Computed values

Task: estimate the r2SCAN result for NaBC5 (space group Pm).
Answer: Young's modulus E 193 GPa